{"compound": "SiO₂ on (112̄0) 4H-SiC", "system": "Si atom (bonded to 1 H at 1.46 Å, 2 O at 1.63 to 1.64 Å and 1 C at 1.88 Å; 1.7 Å from the defect's centre; 0.7 Å into the amorphous SiO2 from the interface) at an O vacancy (charge +2; 1.7 Å into the amorphous SiO2 from the interface) in a stack", "method": "r2SCAN ΔSCF on HSE06 geometries", "remark": "atoms' shifts narrowly missed their lab check; one small model of the interface; a bond of the stack has broken; the frozen core made Si's shifts 12% too large in test molecules", "core-level Si 2p binding-energy shift (relative to the same atom without the defect) [eV]": 0.43}
{"compound": "(001)-oriented monoclinic HfO₂ on amorphous SiO₂", "system": "Si atom (bonded to 3 O at 1.62 to 1.65 Å and 1 Si at 2.32 Å; 1.3 Å from the defect's centre; 5.2 Å into the amorphous SiO2 from the interface) at an O vacancy (charge 0; 6.2 Å into the amorphous SiO2 from the interface) in a stack", "method": "r2SCAN ΔSCF on HSE06 geometries", "remark": "atoms' shifts narrowly missed their lab check; one small model of the interface; the frozen core made Si's shifts 12% too large in test molecules", "core-level Si 2p binding-energy shift (relative to the same atom without the defect) [eV]": -0.72}
{"compound": "SiO2 on Si(001)", "system": "Si atom (bonded to 3 O at 1.58 to 1.59 Å and 1 F at 1.68 Å; bonded to the added F; 1.4 Å into the amorphous SiO2 from the interface) at a regular Si-Si bond with added F (charge +1; 0.2 Å into the amorphous SiO2 from the interface) in a stack", "method": "HSE06 ΔSCF", "remark": "atoms' shifts narrowly missed their lab check; one small model of the interface; the frozen core made Si's shifts 12% too large in test molecules", "core-level Si 2p binding-energy shift (relative to the same atom without the defect) [eV]": 2.70}
{"compound": "sinoite (disilicon dinitride oxide)", "system": "C–C complex (CN–CN), charge +2, atom: Si with 1 O at 1.58 Å, 1 N at 1.65 Å and 2 C at 1.75 to 1.94 Å, 1.8 Å from the defect", "method": "HSE06 ΔSCF on r2SCAN geometries", "remark": "such values missed their lab check; the frozen core may make Si's shifts 10 to 20% too large", "core-level Si 2p binding-energy shift (relative to the perfect crystal) [eV]": 1.18}
{"compound": "SiO₂/Si₀.₇₅Ge₀.₂₅(001) strained to Si", "system": "Si atom (bonded to 4 O at 1.61 to 1.63 Å; 5.2 Å from the defect's centre; 1.4 Å into the amorphous SiO2 from the interface) at interstitial H (charge 0; spin moment 1 μB; 0.9 Å into the amorphous SiO2 from the interface) in a stack", "method": "HSE06 ΔSCF", "remark": "atoms' shifts narrowly missed their lab check; one small model of the interface; the alloy is an ordered stand-in; the mean of any spin-split line; the frozen core made Si's shifts 12% too large in test molecules", "core-level Si 2p binding-energy shift (relative to the same atom without the defect) [eV]": -0.02}
{"compound": "4H-silicon carbide", "space_group": "P6₃mc", "system": "vacancy–S complex (VC–SC), 4H polytype, charge +2, on the C site with 4 Si at 1.89 Å and the C site with 4 Si at 1.88 to 1.90 Å, atom: Si with 2 C at 1.87 Å, 1 S at 2.39 Å and 1 Si at 2.42 Å, 1.6 Å from the defect", "method": "r2SCAN ΔSCF", "remark": "such values missed their lab check; the frozen core may make Si's shifts 10 to 20% too large", "core-level Si 2p binding-energy shift (relative to the same site in the perfect crystal) [eV]": 0.81, "core-level Si 2p binding-energy shift (relative to the mean over Si's sites in the perfect crystal) [eV]": 0.83, "initial-state part of the Si 2p shift (relative to the same site in the perfect crystal) [eV]": 1.26, "final-state (screening) part of the Si 2p shift (relative to the same site in the perfect crystal) [eV]": -0.45}
{"compound": "HfO₂/SiO₂ on Si₀.₇₅Ge₀.₂₅(001) pseudomorphically strained to Si", "system": "Si atom (bonded to 3 Si at 2.30 to 2.34 Å and 1 Ge at 2.37 Å; 4.1 Å from the defect's centre; 6.0 Å into the Si0.75Ge0.25 from the Si0.75Ge0.25/SiO2 interface at the channel's upper face) at C on Si's site with added H (charge -1; 3.0 Å into the Si0.75Ge0.25 from the Si0.75Ge0.25/SiO2 interface at the channel's upper face) in a stack", "method": "HSE06 ΔSCF", "remark": "atoms' shifts narrowly missed their lab check; one small model of the interface; the alloy is an ordered stand-in; the frozen core made Si's shifts 12% too large in test molecules", "core-level Si 2p binding-energy shift (relative to the mean line inside the Si0.75Ge0.25 without the defect) [eV]": -0.62}
{"compound": "SiO2 on Si0.5Ge0.5(001) strained to Si", "system": "Si atom (bonded to 3 O at 1.64 to 1.66 Å and 1 Si at 2.51 Å; 1.3 Å from the defect's centre; 3.7 Å into the amorphous SiO2 from the interface) at an O vacancy (charge 0; 4.5 Å into the amorphous SiO2 from the interface) in a stack", "method": "HSE06 ΔSCF", "remark": "atoms' shifts narrowly missed their lab check; one small model of the interface; the alloy is an ordered stand-in; the frozen core made Si's shifts 12% too large in test molecules", "core-level Si 2p binding-energy shift (relative to the same atom without the defect) [eV]": -0.56}